Simulation summary

| Compound | Symmetry | Case | Method | Remark | Result |
|---|---|---|---|---|---|
| a-InGaZnO (In:Ga:Zn = 1:4:1) | - | O atom (bonded to 1 In, 1 Ga and 2 Zn; 3.66 Å from the defect) at interstitial H (charge -1; as H on metal; nearest metals Ga at 1.5 Å, Zn at 1.7 Å, Ga at 2.9 Å, Ga at 3.3 Å and Ga at 3.4 Å) | DFT (r2SCAN) | such values missed their lab check; a learned potential made the glass; usually not the lowest form at this charge | quadrupole coupling C_Q of ¹⁷O -3.03 MHz; field-gradient asymmetry η 0.53 |
| amorphous SiO2 with 4.1 OH per nm² | - | 1-octanethiol adsorbed, 2.90 nm² cell, gas at 10 Pa | transition-state theory on HSE06-D3(BJ)//r²SCAN+rVV10 | not checked against measurements; one patch of a glass that a learned potential made; the slab has a lower form | log10 of the equilibrium fractional coverage by the intact molecule, ignoring reactions (250 °C) -3.8 |
| [TaO(C2H4NO2)(OH)2(H2O)] (solvent: water) | - | distorted octahedral, singlet, ligand bound by 1 amine N and 1 carboxyl O; ligand, in any protonation state: glycinate | B3LYP-D4/C-PCM with no outer waters | - | bond length from Ta to the ligand's carboxyl O 2.087 Å; bond length from Ta to the ligand's amine N 2.307 Å; bond length from Ta to oxo 1.765 Å; bond length from Ta to hydroxide 1.954 Å; bond length from Ta to water 2.415 Å |
| gas-phase dissociative ionization e⁻ + SiBr(OMe)3 → SiBr(OMe)2 + OCH3⁺ (rearranged) + 2 e⁻ | - | - | PBE0-D3(BJ)//ωB97X-D3(BJ) | not checked against measurements | thermochemical threshold energy at 0 K 12.23 eV |
| SiC (silicon carbide) | P63mc, No. 186 | (4,2) stacking fault on (0001), 4H, Zhdanov sequence along the outward normal of the Si face | PBEsol on r²SCAN geometries | not checked against measurements | fault energy 8.1 mJ/m² |
| H loss from adsorbed CH4 to give CH3* and H* on Al/Ni-terminated NiAl(110) with 12.8 atoms/nm² of predeposited Al | - | periodic surface cell of 0.94 square nanometres | harmonic transition-state theory on optB88-vdW//rev-vdW-DF2 | the same calculation in rev-vdW-DF2 missed its lab check on clean surfaces' barriers; the surface itself rearranges | log10 of the backward rate constant in s⁻¹ (300 °C, per site at unit coverages) 0.1 |
| monolayer MoS2 with 0.7 S per nm² replaced by O | - | in-plane supercell area: 1.40 nm2 | r²SCAN+rVV10 | - | shift of the vacuum level from the unmodified surface (against the potential deep in the slab) 0.07 eV |
| the reaction acac* + O* → CH3C(O)CC(CH3)O* + OH* on Mo(110) | - | acac: acetylacetonate | rev-vdW-DF2 | - | C-H distance in the transition state (breaking bond) 1.62 Å; H-O distance in the transition state (forming bond) 1.31 Å; magnitude of the transition state's imaginary frequency (rigid slab) 1610 cm-1; net Bader charge on the adsorbate in the transition state -2.71 e; zero-point correction to the forward barrier -0.15 eV |
| zinc-blende Si0.5Ge0.5 | - | substitutional Ta impurity at the Si site (Ta_Si), ordered alloy, total magnetic moment 1 μB for q = 0 and 2 μB for q = -1 | HISS | such values missed their lab check | vertical emission energy if radiative (electron capture at charge 0) 0.50 eV; vertical photoionization energy (electron release from charge -1) 0.56 eV; vertical emission energy if radiative (hole capture at charge -1) 0.79 eV; vertical photoionization energy (hole release from charge 0) 0.86 eV |
| SiO2 on (111) silicon | - | interstitial H (charge -1; 0.5 Å into the amorphous SiO2 from the interface; nearest its centre are H at 0.0 Å, Si at 1.5 Å and O at 2.3 Å) in a stack | PBEsol on HSE06 geometries | atoms' shifts narrowly missed their lab check; one small model of the interface | initial-state Si 2p binding-energy shift caused by the defect (one atom 2.9 Å from the defect's centre, the lower in value of 2 sorts there) -0.59 eV; initial-state Si 2p binding-energy shift caused by the defect (mean over 2 atoms 2.9 Å from the defect's centre, the higher in value of 2 sorts there) -0.47 eV; initial-state Si 2p binding-energy shift caused by the defect (one atom 3.1 Å from the defect's centre) -0.42 eV; initial-state O 1s binding-energy shift caused by the defect (one atom 3.1 Å from the defect's centre) -0.37 eV; initial-state Si 2p binding-energy shift caused by the defect (one atom 3.3 Å from the defect's centre) -0.37 eV; initial-state Si 2p binding-energy shift caused by the defect (one atom 3.5 Å from the defect's centre) -0.32 eV |
| gas-phase EI fragmentation pathway SnF(OH) + e⁻ → Sn(OH) + F⁺ + 2e⁻ | - | - | CCSD(T)//ωB97X-D3(BJ) | not checked against measurements | thermochemical threshold energy at 0 K 22.67 eV |
| AlN with 25% cation-site Y doping in the layered-hexagonal (h-BN-type) phase, layers held planar | - | zero external stress, random alloy modelled by one Al36Y12N48 SQS | DFT-PBEsol | not checked against measurements | lattice constant a 3.464 Å; lattice constant c 4.443 Å |